| Formula | Space group | Theory | Result |
|---|---|---|---|
| CeU4O10 | R-3m | r²SCAN+U | spin polarisation of current 100 % |
| Y3NiAl3 | C2/m | r2SCAN | states at the Fermi level per eV per atom of its element (Y 4d) 0.92; states at the Fermi level per eV per atom of its element (Ni 3d) 0.48; states at the Fermi level per eV per atom of its element (Al 3p) 0.40 |
| BaZnSn2 | Cmcm | r2SCAN | nearest neighbours (Zn–Sn) 2.66 Å; nearest neighbours (Ba–Sn) 3.65 Å |
| trimagnesium diantimonide | P3̄m1 | r²SCAN+rVV10 | mean Bader basin volume (Mg) 7.5 Å³; mean Bader basin volume (Sb) 53.5 Å³ |